DFT results

formula	space group	functional	result
K3BiF6	Fm-3m, No. 225	DFT (r2SCAN)	ε_inf 2.06; lowest optical phonon frequency at Γ -111 cm⁻¹; highest zone-centre phonon wavenumber with the longitudinal-optical (LO) correction 490 cm⁻¹
beta-K2CO3	C2/c, No. 15	hybrid DFT (HSE06)	ε_inf 2.20; lowest optical phonon frequency at Γ 65 cm⁻¹; highest zone-centre phonon wavenumber with the longitudinal-optical (LO) correction 1554 cm⁻¹
Ca2SbI	R-3m, No. 166	DFT (r2SCAN)	ε_inf 6.12